Calculated properties

We ran r2SCAN+U on BeTiF4 (space group I41/a) (remark: the magnetic order is undecided) and found that its magnetic moment per atom is 0.3 μB per atom. When FeNF3 (space group P4/mmm) is calculated with r2SCAN+U, the maximum atomic magnetic moment μ_max is 4.07 Bohr magnetons, the magnetization is 0.00 T and the energy of the lowest non-ferromagnetic order relative to the ferromagnetic state is -153 meV per magnetic atom. When PtAl₃ (space group No. 63) is calculated with r²SCAN, the E_f is -0.7 eV per atom. When TiTa₂Ru₃ (space group No. 164) is calculated with PBE, the volumetric mass density is 12.69 g/cc, the energy above the lowest-energy combination of other phases is 14 meV per atom, the cohesive energy (E_coh) is 7.42 eV per atom and the N(EF) is 1.32 per eV per atom. When Ca₆Pt₃Sn (space group No. 186) is calculated with PBE, the E_f is -0.7 eV per atom. We ran r2SCAN+rVV10 on LaTe (space group No. 194) and found that its volumetric mass density is 6.40 g/cc and its N(EF) is 0.636 per eV per atom. In the lab, LaTe (cubic, Fm-3m) shows a density of 6.68 g/cm³ (theoretical density). We ran r²SCAN on CsBaBr₃ (space group No. 63) and found that its magnetic moment per atom is 0.0 μB per atom. We ran r2SCAN with independent particles and HSE06's gap, where absorption reaches 1 per μm on Li2ThN2 (space group P-3m1) (gap: HSE06, wavelength: 589, thickness: 500) (remark: by direct transitions alone, 0.31 eV above the indirect gap) and found that its optical absorption edge taken at α = 1 μm⁻¹ is 3.58 eV. We ran r²SCAN on Zn₃Ir₄Te₉ (space group No. 146) and found that its E_f is -0.2 eV per atom. We ran r²SCAN on HfBeSi (space group P63/mmc) and found that its E_f is -0.7 eV per atom. We ran r²SCAN on V₄C₃ (space group No. 221) and found that its E_f is -0.4 eV per atom. When β-ReO₂ is calculated with r²SCAN, the bulk elastic modulus is 293 GPa.